Calculated properties

Au (space group Fm-3m), free-standing 0.71 nm thick (111) film, 3 atomic layers, with 6.8 H atoms/nm² adsorbed in an ordered layer on the top face by RPBE on rescaled r²SCAN geometries (remark: not checked against measurements) → adsorption energy per H atom relative to ½ H$_2$ (negative = bound, no ZPE) 0.30 eV
Re/Ni(100) (single adatom) by transition-state theory on r²SCAN+rVV10 with RPBE's prefactor (remark: this method missed its lab check on barriers; the adatom is metastable, as it's lower once it enters or rearranges the surface; the prefactor is assumed, and may be tenfold off) → adatom-surface atom exchange rate per path at 25 °C 5e-05 s⁻¹, adatom-surface atom exchange rate per path at 100 °C 0.13 s⁻¹, adatom-surface atom exchange rate per path at 250 °C 940 s⁻¹, adatom-surface atom exchange rate per path at 400 °C 130000 s⁻¹
AlSb (space group F-43m) doped with Si to 1.1×10²¹ cm⁻³ (6.25% substitution of Sb), periodic array of neutral dopants, at the undoped r2SCAN+rVV10 lattice, no spin-orbit coupling by LAK on r²SCAN geometries (remark: not checked against measurements) → L-valley offset from the conduction band edge in the undoped material 0.216 eV, change in L-valley energy upon doping, measured from the conduction band edge 0.001 eV, E$_c$(Γ) − E$_{CBM}$ in the undoped host 0.706 eV, Δ(E$_Γ$ − E$_c$) of the Γ conduction valley on doping -0.012 eV
cubic CoSi (space group P2$_1$3, cubic), freestanding 0.76 nm (111) film, 12 atomic layers, unlike faces with the top one Co-terminated and cut 0.71 Å above the next Si layer, with 3 Cl atoms/nm² adsorbed in an ordered layer on the top face by DFT-r2SCAN (remark: magnetic here, unlike the bulk, perhaps spuriously) → adsorption height of Cl relative to the highest film atom 1.68 angstrom, closest contact distance from adsorbed chlorine to any silicon atom 2.23 angstrom, closest contact distance from adsorbed chlorine to any cobalt atom 2.36 angstrom
Nb(110) + 6.5 I/nm² (adsorbed on the bare surface), 0.92 nm² cell by r²SCAN+rVV10 (remark: from a provisional projection) → initial-state average ICOHP of the back bonds to Nb left unbroken, for surface Nb that gains 1 added I neighbours -2.13 eV, ⟨ICOHP⟩ of intact Nb–Nb backbonds, after modification, surface Nb with 1 added I -2.09 eV
bare anatase TiO2(101), reaction SiH(NMe2)3 → SiH(NMe2)2* + NMe2* (dissociative adsorption), 1.16 nm² cell by HSE06-D3(BJ)//r²SCAN+rVV10 (remark: not checked against measurements) → pre-reaction adsorption energy (negative = energetically favorable) -1.63 eV, product energy relative to the isolated reactants -1.66 eV, reaction energy from separated reactants to product at the most stable site found -2.17 eV
trigonal NbLiO$_3$, $\mathrm{Ca_{Nb}}$ center, in the growth that favours it most, with chemical potentials relative to the elements of -6.09 eV for Ca and -7.72 eV for Nb by r²SCAN with HSE06 band edges (remark: not checked against measurements) → defect formation energy of the +1 charge state for E$_F$ at the valence band edge 3.94 eV, defect formation energy of the 0 charge state for E$_F$ at the valence band edge 5.88 eV, defect formation energy of the -1 charge state for E$_F$ at the valence band edge 7.45 eV, defect formation energy of the -3 charge state for E$_F$ at the valence band edge 10.27 eV, formation energy ΔE$_f$ with the Fermi level at the center of the bandgap 2.72 eV
Si(001)-(2×1) surface terminated with hydrogen except at the reaction site, band of the antisymmetric C-H stretch of CH3 bonded to Si (2 modes per cell) at the reacting site after the step SiH3CH3(g) → SiH2CH3* + H* (at the two atoms of one dimer (bare Ge and bare Ge)), 2.4 nm² cell by r²SCAN+rVV10 (remark: not checked against measurements; the product may have lower forms) → out-of-plane IR intensity per cell 3.6 km/mol